r²SCAN gives Ga3AsSb2 (Imm2) an a of 4.232 Å, a unit-cell parameter b of 12.68 Å, a cell length c of 5.971 Å, a volumetric mass density of 5.467 g/cm3, a mean nearest-neighbor separation of 2.527 Å and a minimum interatomic distance of 2.460 Å.
r²SCAN predicts that neutral interstitial hydrogen (Hᵢ) in NiPt₃GeSi₃ (Pm, #6) (32-atom cell) has a density of states N(E) averaged over approximately EF ± 0.4 eV of 0.276 states/eV per atom.
PBE+D3 predicts that a two-dimensional crystal of BiSbTe₃ (P2/m, #10) (3 layers) has an IP of 4.73 eV.
SevenNet-0 (machine-learned potential) predicts that Mg₃Al₃InSc₂O₁₂ (Cm, #8) has a volume per atom of 11.2 A^3/atom.
revPBE predicts that a (11-20)-oriented Al₂V₃TiC₂ surface (P3m1, #156) (7.3 Å film) has a computed band gap of 0.00 eV.
GGA-PBEsol predicts that SnPb₄Se₅ (I4/mmm, #139) has an elastic tensor component C44 of 17.20 GPa, a VRH Poisson's ratio of 0.263, a polycrystalline longitudinal sound velocity of 3.432 km s⁻¹, a transverse elastic wave velocity in the polycrystal of 1.946 km s⁻¹ and an elastic-constant Debye temperature TD of 212.3 K.
GGA-PBE predicts that double perovskite WCuSr₂O₆ (remark: doubtful) has a density of states N(E) averaged over approximately EF ± 0.4 eV of 0.131 states/eV per atom and a spin polarization near the Fermi level of -37.42 %.
DFT-LDA gives a (010)-oriented HfCaRb₂Se₄ surface (C2/m, #12) (8.1 Å film) a computed minimum direct band gap of 2.102 eV.
DFT-LDA predicts that ZnCdSnMgO₄ (Pmmm, #47) has a density of states N(E) averaged over approximately EF ± 0.4 eV of 0.122 states/eV per atom.
GGA-PBEsol predicts that Ga₂NP (P3m1, #156) has an a of 3.503 Å, a cell length c of 5.839 Å, a volumetric mass density of 4.935 g/cm3, a mean nearest-neighbor separation of 2.064 Å and a minimum interatomic distance of 1.955 Å.
r²SCAN predicts that a barium atom occupying a lanthanum lattice site (Ba_La) in IrLaSi₃ (I4mm, #107) (1 in 5) has a substitution energy E_sub of 1.64 eV.
GGA-PBE predicts that the (11-20) surface of FeCoSi4 (R-3m) (5.7 Å film) (remark: doubtful) has an E_vac − EF of 4.80 eV.
GGA-PBEsol predicts that a (001)-oriented W₃Ge₂Si₄ surface (C2/m, #12) (4.5 Å film) has an E_vac − EF of 4.81 eV.
Experiment gives FeLaSi (P4/nmm) a = 4.052, c = 7.179 Å (Cu2Sb type). GGA-PBEsol predicts that FeLaSi (P4/nmm, #129) has an a of 4.045 Å, a cell length c of 7.025 Å, a volumetric mass density of 6.437 g/cm3, a mean nearest-neighbor separation of 2.531 Å and an avg. distance from Fe to its 4 NNs of 2.304 Å.
GGA-PBE gives a (001) film of NiO (about 8 Å thick, with Mg for the outermost Ni) a magnetic moment of 0.48 μ_B/atom.
optB88-vdW gives rock-salt HfN (Fm-3m) a density of states N(E) averaged over approximately EF ± 0.4 eV of 0.279 states/eV per atom.